Calculated properties

Q: What does r²SCAN give for ZrSnGeSiO8 in Pm?
A: The calculated density is 5.791 g/cm3, the mean NN distance is 1.882 Å, the lattice constant a is 4.571 Å, the cell parameter along the b axis is 3.006 Å, the lattice constant c is 9.156 Å and the conventional unit-cell parameter β is 91.45 deg.

Q: What does r2SCAN50 give for CaPS3 in P21/c?
A: The calculated largest Eg near the Fermi energy is 7.051 eV and the calculated energy gap between occupied and unoccupied states is 7.051 eV.

Q: What does SevenNet-l3i5 (machine-learned potential) give for a (110) slab of double perovskite Ba2YMoO6 (5.9 Å film)?
A: The surface energy σ is 0.9 J/m^2.

Task: estimate the LDA result for Sb_S (next to 4 Zn) in Cd2Zn3S5 in Cm (1 in 15) (remark: doubtful).
Answer: cell spin magnetic moment 0.274 μ_B and largest local magnetic moment (spin contribution) 0.108 μ_B

Q: What does mBEEF give for the (110) surface of RuPdGa2 in P4/mmm (10.8 Å film) (remark: doubtful)?
A: The average DOS within approximately ±0.2 eV of the Fermi level is 0.417 states/eV per atom.

Q: What does r²SCAN give for a (100) slab of LuCuAs2 in P4/nmm (3.8 Å film)?
A: The calculated band gap is 0.0 eV.

Task: estimate the HSE result for In_Zn in Ba3Zn2P4 in C2/m (1 in 8) (remark: doubtful).
Answer: cell spin magnetic moment 0.000 μ_B and largest local magnetic moment (spin contribution) 0.000 μ_B

Task: estimate the HISS result for a (110) slab of MgScRhPd in F-43m (11.2 Å film).
Answer: average DOS within approximately ±0.2 eV of the Fermi level 0.322 states/eV per atom

Task: estimate the r2SCAN+D3(BJ) result for Ag_Ta (site 1 of 2) in 4Hc-tantalum diselenide in P63mc (1 in 12).
Answer: average DOS within approximately ±0.4 eV of the Fermi level 0.627 states/eV per atom

Q: What does PBEsol+SOC give for Ir_Nb in monoclinic indium niobate (1 in 4) (remark: doubtful: the moment doesn't fit the electron count, so bands are partly filled on this k-mesh)?
A: The cell spin magnetic moment is 1.042 μ_B, the largest local magnetic moment (spin contribution) is 0.542 μ_B and the maximum on-site orbital magnetic moment (absolute value) is 0.089 μ_B.

Q: What does PET-OMat-S (machine-learned potential) give for Se_S (site 3 of 4) in LiMoS2 in P-1 (1 in 24)?
A: The substitution energy E_sub is 0.5 eV.

Task: estimate the LDA result for Sc5As4S in I4/m (remark: doubtful: it includes the strain energy of another functional's geometry).
Answer: enthalpy of formation -1.6 eV/atom

Q: What does HSE give for S substituting for Te in Al2Se2Te in I41md (1 in 8)?
A: The lattice constant a is 7.275 Å, the lattice constant c is 10.89 Å, the average distance from the impurity site to the 2 nearest atoms is 2.213 Å and the relative change in volume per atom is -0.678 %.

Task: estimate the HSE result for Cd_Ga (next to 6 Ga and 6 Ti) in Ti3TaGa2N2 in P3m1 (1 in 8).
Answer: average DOS within approximately ±0.4 eV of the Fermi level 0.354 states/eV per atom

Task: estimate the r²SCAN result for MnAu8Cu2 in C2/m.
Answer: min. optical phonon freq. at Γ (imag. as negative) 49.40 cm-1

Q: What does r²SCAN give for a (001)-oriented film of VPt3 (about 9 Å thick ({0001} on the underlying hexagonal axes), with Pd for the outermost Pt) (remark: doubtful)?
A: The calculated band gap is 0.0 eV.

Task: estimate the LDA result for Te_B in Ta3B2 in P4/mbm (1 in 12).
Answer: average DOS within approximately ±0.4 eV of the Fermi level 0.274 states/eV per atom

Task: estimate the PET-OMAD-S (machine-learned potential) result for TiHfZr7 in P-6m2.
Answer: enthalpy of formation 0.0 eV/atom

Task: estimate the r2SCAN+D3(BJ) result for the (010) surface of Cu2ZnSiS3Se in Cm (7.4 Å film).
Answer: electron affinity (EA) 3.8 eV

Task: estimate the optPBE-vdW result for In3Ga3S8 in Imm2.
Answer: average DOS within approximately ±0.4 eV of the Fermi level 0.284 states/eV per atom

Q: What does PET-OMat-S (machine-learned potential) give for molybdenum diphosphide (MoP2) in P21?
A: The V/N is 15 Å³ per atom.

Q: What does HSE give for InGa5Al2Sb8 in P1 (remark: doubtful: the run may have ended in a false, metastable or unconverged electronic or spin state)?
A: The calculated largest Eg near the Fermi energy is 0.574 eV and the calculated energy gap between occupied and unoccupied states is 0.574 eV.

Q: What does GGA-PBEsol give for Hg_Ga in Ca3Pt4Ga4 in I-42m (1 in 12)?
A: The substitution energy E_sub is 1.2 eV.

Task: estimate the PET-OMAD-S (machine-learned potential) result for LaCuGa in P-62m.
Answer: V/N 20 Å³ per atom